Calculated properties

HSE06 on r²SCAN geometries predicts that an O atom (bonded to 3 In and 1 Ga; to 3 In, 1 Ga and 1 Zn without the defect; 3.53 Å from the defect) at an O vacancy holding two H (charge +2; as one H on metal and a hydroxyl; the missing O was bonded to 1 In, 2 Ga and 1 Zn; nearest metals Ga at 1.7 Å, Zn at 2.0 Å, In at 2.2 Å, Ga at 2.9 Å and In at 3.8 Å) in amorphous In-Ga-Zn-O (In:Ga:Zn = 2:1:1) (remark: such values missed their lab check; a learned potential made the glass) has a quadrupole coupling C_Q of ¹⁷O of 2.27 MHz. PBEsol on HSE06 geometries predicts that Sr on Hf's site next to interstitial Li in monoclinic HfO2 (P21/c) (charge 0, spin 1/2, about C1 symmetry, nucleus: O with 1 Li at 2.01 Å, 2 Hf at 2.02 to 2.10 Å, 1 O at 2.11 Å and 1 Sr at 2.46 Å, 2.11 Å from the atom with the most spin) (remark: this charge is never the stable one) has an isotropic ¹⁷O hyperfine coupling a of -39.8 MHz, an axial ¹⁷O hyperfine coupling b (A∥ = a + 2b) of -63.5 MHz, a quadrupole coupling eQVzz/h of ¹⁷O of -5.56 MHz and a net spin on the atom (in its Voronoi cell) of 0.399 electrons. ωB97M-V/SMD//B3LYP-D4 gives the first transition state in the aqueous cleavage of the Ge-Si bond of GeH2(OH)-SiH3 (a cluster model of SiGe) by water (helped by NH3) (3 further explicit waters, etchant at 1 mol/L, direct path with no adduct; at this point: Ge-O forms, Ge-Si breaks and H transfer) a Ge-Si Wiberg bond order (bond to the leaving group) of 0.15, an intrinsic atomic orbital charge on the central Ge of 1.12 e, an intrinsic atomic orbital charge on the leaving Si of -0.29 e and a Ge-O Wiberg bond order (forming bond) of 0.68. B3LYP-D4/C-PCM predicts that TS-1 of the aqueous oxidation of the Cd–Se bond of Cd(OH)(H2O)2–SeH (cluster representing CdSe) by H2O2 (3 further explicit waters, etchant at 1 mol/L, multistep oxidation; at this point: Cd-O forms and 2 H transfers) has a Cd-Se distance (bond to the leaving group) of 2.582 Å, a magnitude of the imaginary frequency of 630 cm-1, a Cd-O distance (forming bond) of 2.687 Å and an angle between the forming bond and the bond to the leaving group of 88 degrees. rev-vdW-DF2 gives CH3CH2OH on Rh(111) at an initial Cp coverage of 1.9 nm⁻² (supercell area of 1.57 nm²) (remark: this method missed its lab check on clean surfaces) an adsorption energy (negative if bound) of -0.63 eV. PBEsol gives the 8-formula-unit perovskite SrZrO3 cell containing 1 Ga in place of Zr and 1 H on interstitial sites (energetically preferred among sampled configurations, mechanically free, P1 structure) (remark: not checked against measurements) a calculated band gap of 3.74 eV. r²SCAN ΔSCF on r²SCAN+rVV10 geometries gives an F atom (bonded to Si of the surface) of reacted hexafluorobutadiene (split into C4F5 (on Si) and F (on Si)) on Si(100)-(2×1) with one OH and one H coadsorbed on each dimer in a non-alternating arrangement along the row (adsorption density 0.85 nm⁻²) (remark: not checked against measurements; the surface is metastable, as it has a lower form; other products may be lower) a core-level F 1s binding-energy shift (relative to F bonded to C in gaseous C4F6, F-C 1.35 Å) of -3.53 eV, an initial-state part of the F 1s shift (relative to F bonded to C in gaseous C4F6, F-C 1.35 Å) of -1.42 eV and a final-state (screening) part of the F 1s shift (relative to F bonded to C in gaseous C4F6, F-C 1.35 Å) of -2.11 eV. ωB97M-V/SMD//B3LYP-D4 with no outer waters and a literature proton hydration energy gives the aqueous equilibrium [Y(C2H7O7P2)(H2O)6]²⁺ + H2O ⇌ [Y(C2H6O7P2)(H2O)7]⁺ + H⁺ (ligand, in any protonation state: 1-hydroxyethane-1,1-diphosphonate) (remark: this method missed its lab check; the method's mean absolute error on like measurements is 4.1 log units) a pKa at 25 °C of -3.2 and a standard Gibbs energy of reaction at 25 °C of -18.4 kJ/mol. r²SCAN+rVV10 on r²SCAN geometries predicts that one impact of a neutral 50 eV Ar atom on bare Ru(0001) (incident along the normal, aimed at a point 0.1 Å from the highest Ru atom, on a line that passes 0.10 Å from Ru at the top and 1.48 Å from Ru 2.0 Å below the top, slab at 0 K) (remark: not checked against measurements; one trajectory, not a mean) has a lasting energy change (of the relaxed slab and whatever left it, at rest, over the untouched slab and the free projectile) of 8.36 eV. ωB97M-V//r²SCAN+rVV10 gives the reaction Zn(CH3)2(g) → ZnCH3* + CH3* (dissociative adsorption; ZnCH3 goes to the As atom and CH3 to the Ga atom) at two bonded surface atoms (bare Ga and bare As) on bare A face of GaAs(111) reconstructed with 2×2 periodicity (1.66 nm² supercell) (remark: r2SCAN+rVV10 missed its lab check on barriers; a lower path may exist) an activation barrier (from the adsorbed state) of 0.27 eV, a transition-state energy (relative to the separated reactants) of -0.26 eV, a reverse barrier of 1.34 eV and an overall barrier (largest rise from any state to a later one) of 0.27 eV. RPBE on r²SCAN geometries gives substitutional Ge on the Al site (Ge_Al) in Ti2AlN (P63/mmc) (remark: not checked against measurements) a solution energy (against bulk Ge and bulk Al) of -0.14 eV. rev-vdW-DF2 predicts that an ordered monolayer of the sulfonic acid C6H6O3S (R-SO3H → RSO3* + H*, R = phenyl, H* on a surface anion) on bare tetragonal SrTiO3(001), TiO2-ended (2.2 molecules per square nanometre, with 2 in the computational cell) (remark: not checked against measurements) has a reaction energy per molecule (from the uncoated surface and the gas, negative if favourable) of -2.90 eV and a reaction energy per area (from the uncoated surface and the gas, negative if favourable) of -6.4 eV/nm². PBEsol at r²SCAN's lattice predicts that the Zn–Si complex (Zn_Ga–Si_Ga) in beta-Ga2O3 (C2/m) (charge 0, at a 4-fold site of Ga, C1 symmetry, local vibrational mode: the 2nd highest of 4, mainly a stretch of O-Si) (remark: its lab check passed, but had no case like this) has a harmonic wavenumber of 852 cm-1. LAK on r²SCAN geometries predicts that an O atom (bonded to 2 In and 2 Zn; 3.10 Å from the defect) at an O vacancy holding two H (charge 0; as two H on metals; the missing O was bonded to 3 In and 1 Zn; nearest metals In at 2.1 Å, In at 2.1 Å, Zn at 2.3 Å, In at 2.5 Å and Zn at 2.9 Å) in amorphous In-Ga-Zn-O (In:Ga:Zn = 3:1:1) (remark: such values missed their lab check; a learned potential made the glass) has a quadrupole coupling C_Q of ¹⁷O of -2.42 MHz. ωB97M-V/SMD//B3LYP-D4 with no outer waters gives the aqueous conversion of [Sn(CH2N5)(CH3N5)(OH)] (distorted trigonal pyramidal, singlet, ligand bound by 2 ring N, protonated at ring N) to [Sn(CH2N5)(CH3N5)(OH)(H2O)] (seesaw, singlet, ligand bound by 2 ring N, protonated at ring N) (balanced by liquid water; ligand, in any protonation state: 5-aminotetrazolate) (remark: not checked against measurements) a standard Gibbs energy change at 25 °C of 32.3 kJ/mol. PBEsol ΔSCF on r²SCAN geometries gives an O atom (bonded to 3 Zr at 2.15 to 2.46 Å and 1 Pt at 2.16 Å; 2.2 Å into the amorphous ZrO2 from the electrode's outer plane) in a stack of pair of Pt(111) electrodes separated by amorphous ZrO2 (remark: atoms' shifts narrowly missed their lab check; one small model of the interface; the oxide's binding energies are probably too high) a core-level O 1s binding energy (from the Fermi level, calibrated to one measured line) of 529.75 eV.